First-principles data

When the reaction H* + H* → H2(g) (recombinative desorption) with one atom from each of two neighbouring top atoms that aren't dimerised (SiH-H and GeH-H) on H-covered Si(001)-2×1 (2.36 nm² simulation cell) is calculated with transition-state theory on HSE06-D3(BJ)//r2SCAN+rVV10 (remark: r2SCAN+rVV10 missed its lab check on barriers; a lower path may exist), the log10 of the rate constant of crossing the barrier in s⁻¹ (400 °C) is -4.0, the log10 of the rate constant of crossing the barrier in s⁻¹ (600 °C) is 0.0, the log10 of the rate constant of crossing the barrier in s⁻¹ (800 °C) is 2.5 and the log10 of the rate constant of crossing the barrier in s⁻¹ (1000 °C) is 4.3. When Al0.75Sc0.25N, layered hexagonal, buckling suppressed by constraint, Gd dopant on 16.7% of cation sites (cell and ions relaxed to zero stress, single Al28Sc12Gd8N48 SQS cell) is calculated with HSE06 on r2SCAN+rVV10 geometries (remark: not checked against measurements), the energy relative to the wurtzite phase is 138.8 meV per formula unit.